First-principles data

| formula | space group | case | method | remark | result |
|---|---|---|---|---|---|
| clean Cu₂O(111) | - | C atom (in C3H7Cl2Si; bonded to 3 H and C) of reacted Si(nPr)Cl3 (split into C3H7Cl2Si (on Cu and O) and Cl (on Cu)), adsorption density 0.81 nm⁻² | PBEsol ΔSCF on r²SCAN+rVV10 geometries | its lab check passed, but had no case like this; another termination may be more stable; the surface is metastable, as it has a lower form; includes a rearrangement of the slab; other products may be lower | C 1s BE (vs. E_vac of the adsorbate-free surface, one-point calibration to experiment) 289.63 eV |
| breaking of the Si-N bond in a cluster model of SiCN, Si(OH)₃-N(CH₃)SiH₃, by HF with H₃O⁺ participation in the aqueous phase | - | extra explicit H2O: 3, etchant: 1 mol/L, preassociated, mechanism: associative | B3LYP-D4/C-PCM | this method missed its lab check; ωB97M-V's Si-N barriers are far below those from measured etch rates | free energy difference at 25 °C between the two points that fix the ωB97M-V barrier (upper minus lower) 14.8 kJ mol⁻¹ |
| bare α-Al2O3(0001) | - | band of the Al-O stretch of O bonded to three Al and Hf (mixed with the antisymmetric Al-O stretch of O bonded to three Al and Hf; Hf-O stretch of O bonded to three Al and Hf; one mode per cell) at the reacting site after the step HfCl4 → HfCl3* + Cl*, 1.4 nm² cell | DFT-PBEsol | other bonds also changed, which the equation doesn't show; the product may have lower forms | average length of the stretching bonds 1.855 Å |
| HfSiO₄ (amorphous) | - | reaction Hf-O + H2S → Hf-SH + H-O of one molecule with one Hf-O bond, 3-bond average, typical sites | r²SCAN+rVV10 | barely checked against measurements; a learned potential made the glass; probably about 0.2 eV too low, to judge by coupled cluster on molecules; the search is unsure in glasses with a metal; many such bonds gave no path; at some sites the attacked bond doesn't fully break; at some sites it includes a lasting rearrangement of the glass | ETS (vs. free gas + empty glass) 1.55 eV |
| tetragonal CaCu₉Cd₂ | P4/mbm | r2SCAN-relaxed structure | r²SCAN + Boltzmann transport with a constant mean free path | this method missed its lab check | normal Hall coefficient at 295 K (low field along a, negative for n-type conduction) -0.653 ×10⁻¹⁰ m³/C; normal Hall coefficient at 295 K in a weak magnetic field parallel to c (negative for n-type conduction) -1.98 ×10⁻¹⁰ m³/C; ordinary ⟨RH⟩ (295 K, B → 0, orientation average) -1.09 ×10⁻¹⁰ m³/C |
| CH₂CC* dissociation to CH₂* + C2* on NiAl(100)-Al | - | - | harmonic transition-state theory on rev-vdW-DF2 | this method missed its lab check on barriers | 200 °C forward rate constant, log10(k/s⁻¹) -4.0; 300 °C forward rate constant, log10(k/s⁻¹) -0.9; 400 °C forward rate constant, log10(k/s⁻¹) 1.2; base-10 logarithm of the per-site reverse rate constant in s⁻¹ at 300 °C and unit coverages -0.8 |
| cubic silicon (Si) | Fd-3m | thallium on the silicon site at the undissociated screw dislocation, Burgers vector 1/2⟨110⟩, line along ⟨110⟩, core structure: glide set, reconstructed with a double period, one defect per 15.4 Å of line | HSE06 on r²SCAN geometries | the same calculation in r2SCAN missed its lab check | segregation energy to the dislocation for charge state -1, sign chosen so that positive means attraction 0.56 eV; segregation energy to the dislocation for charge state 0, sign chosen so that positive means attraction 0.89 eV |
| Si DB (back-bond neighbors: 1 Ge, 1 O, 1 Si) near the SiO₂/strained Si₀.₅Ge₀.₅(001) interface (in-plane lattice constant of Si) | - | 0.7 Å into the Si0.5Ge0.5 from interface 2, total charge 0, reaction: Si-H + HF → Si-F + H2 | DFT-HSE06 | one path at one site in one model; the products have a lower arrangement; not checked against measurements | ETS − EFS 1.65 eV; reaction energy (negative = exothermic) -0.33 eV |
| baddeleyite (zirconium dioxide) | - | Ge–Nb complex (Ge_Zr–Nb_Zr), charge -2, spin 1/2, about C1 symmetry, nucleus: O with 1 Ge at 1.98 Å, 1 Nb at 2.00 Å and 1 Zr at 2.05 Å, 2.0 Å from the atom with the most spin | DD-PBE0 on HSE06 geometries | - | ¹⁷O hyperfine coupling (Axx + Ayy + Azz)/3 2.70 MHz; anisotropic ¹⁷O hyperfine coupling constant b (A∥ = a + 2b) -1.26 MHz; ¹⁷O NQCC 1.39 MHz; site spin magnetisation (Voronoi-cell integration) 0.007 electrons |
| Si substituting for Hf near the a-HfO₂/a-InGaZn₄O₇ interface | - | z = 1.0 Å into a-HfO₂ (z = 0 at interface 1), bonding neighbors: 7 O | TASK | one site in one model; shallow levels aren't counted; includes a wider rearrangement of the stack | stable charge q between the valence and conduction band edges of a-InGaZn₄O₇ 0.00 e |
| an extra Ti atom in amorphous Ru50Zr50 | - | relaxed from the largest voids, mean over sites | DFT-r2SCAN | not checked against measurements; a learned potential made the glass | dissolution energy relative to bulk Ti -0.09 eV |
| the aqueous equilibrium [VO(C2H5NO2)(OH)2(H2O)2]⁺ + C2H5NO2 ⇌ [VO2(C2H5NO2)2(H2O)]⁺ + 2 H2O | - | ligand, in any protonation state: glycinate | ωB97M-V/SMD//B3LYP-D4 with 12 explicit outer waters | not checked against measurements, and ωB97M-V/SMD's mean absolute error on binding constants is 2.5 log units | log10(Keq) at T = 25 °C 2.4; ΔG°_rxn(25 °C) -13.8 kJ mol⁻¹ |